An ordered monolayer of the thiol C12H10S (R-SH → RS* + ½ H2, R = biphenyl-4-yl) on bare (0001)-oriented cobalt surface (4.76 molecules per nm², 2 per cell) was studied in r2SCAN+rVV10 on rev-vdW-DF2 geometries (remark: not checked against measurements; uncertain by about 0.2 μB), where its change in the ferromagnetic slab's spin magnetic moment on monolayer formation equals -0.1 μB per molecule.
Within rev-vdW-DF2, an ordered monolayer of the carboxylic acid C11H5F17O2 (R-COOH → RCOO* + ½ H2, R = 1H,1H,2H,2H-perfluorodecyl) on bare (111)-oriented nickel surface (2.4 molecules per nm², 1 per cell) (remark: not checked against measurements; uncertain by about 0.2 μB) is found to have a change in the ferromagnetic slab's spin magnetic moment on monolayer formation of 0.2 μB per molecule.